Computed values

When the cobalt tin germanide Co3SnGe2 (space group P6/mmm) is calculated with PBEsol+SOC, the resistivity temperature coefficient α at room temperature is 0.36 % per K, the ρ(77 K) is 1.4 uOhm cm, the 8 nm wire resistivity at room temperature along the best of three axes is 5.3 uOhm cm, the current-weighted MFP at room temperature is 12 nm, the τ_Drude (300 K) is 22 fs and the electronic thermal conductivity LσT at room temperature (Wiedemann–Franz) is 81 W/m·K. We ran PBEsol+SOC on ZrPtCu4 (space group F-43m) and found that its resistivity temperature coefficient α at room temperature is 0.36 % per K, its ρ(77 K) is 5.1 uOhm cm, its 8 nm wire resistivity at room temperature along the best of three axes is 68 uOhm cm, its current-weighted MFP at room temperature is 13 nm, its τ_Drude (300 K) is 32 fs and its electronic thermal conductivity LσT at room temperature (Wiedemann–Franz) is 25 W/m·K. We ran PBEsol+SOC on Zr5Sb3As (space group P63/mcm) and found that its resistivity temperature coefficient α at room temperature is 0.36 % per K, its ρ(77 K) is 11 uOhm cm, its 8 nm wire resistivity at room temperature along the best of three axes is 58 uOhm cm, its current-weighted MFP at room temperature is 3.2 nm, its τ_Drude (300 K) is 7.9 fs and its electronic thermal conductivity LσT at room temperature (Wiedemann–Franz) is 11 W/m·K. When intermetallic VW2Mo (space group F-43m) is calculated with PBEsol+SOC, the resistivity temperature coefficient α at room temperature is 0.39 % per K, the ρ(77 K) is 0.49 uOhm cm, the 8 nm wire resistivity at room temperature along the best of three axes is 16 uOhm cm, the current-weighted MFP at room temperature is 19 nm, the τ_Drude (300 K) is 21 fs and the electronic thermal conductivity LσT at room temperature (Wiedemann–Franz) is 150 W/m·K. When intermetallic YMg2ZrAu4 (space group P4/mmm) is calculated with r2SCAN, the resistivity temperature coefficient α at room temperature is 0.34 % per K, the ρ(77 K) is 5.7 uOhm cm, the 8 nm wire resistivity at room temperature along the best of three axes is 29 uOhm cm, the current-weighted MFP at room temperature is 4.8 nm, the τ_Drude (300 K) is 6.2 fs and the electronic thermal conductivity LσT at room temperature (Wiedemann–Franz) is 29 W/m·K. We ran PBEsol+SOC on CuAu3 (space group Pm-3m) and found that its resistivity temperature coefficient α at room temperature is 0.34 % per K, its ρ(77 K) is 1.3 uOhm cm, its 8 nm wire resistivity at room temperature along the best of three axes is 22 uOhm cm, its current-weighted MFP at room temperature is 23 nm, its τ_Drude (300 K) is 20 fs and its electronic thermal conductivity LσT at room temperature (Wiedemann–Franz) is 120 W/m·K. When Ca2IrPdZn (space group Imm2) is calculated with PBEsol+SOC, the resistivity temperature coefficient α at room temperature is 0.35 % per K, the ρ(77 K) is 2.9 uOhm cm, the 8 nm wire resistivity at room temperature along the best of three axes is 28 uOhm cm, the current-weighted MFP at room temperature is 13 nm, the τ_Drude (300 K) is 20 fs and the electronic thermal conductivity LσT at room temperature (Wiedemann–Franz) is 48 W/m·K. When YNiBC (space group P4/nmm) is calculated with r2SCAN, the resistivity temperature coefficient α at room temperature is 0.46 % per K, the ρ(77 K) is 1.4 uOhm cm, the 8 nm wire resistivity at room temperature along the best of three axes is 43 uOhm cm, the current-weighted MFP at room temperature is 17 nm, the τ_Drude (300 K) is 25 fs and the electronic thermal conductivity LσT at room temperature (Wiedemann–Franz) is 43 W/m·K.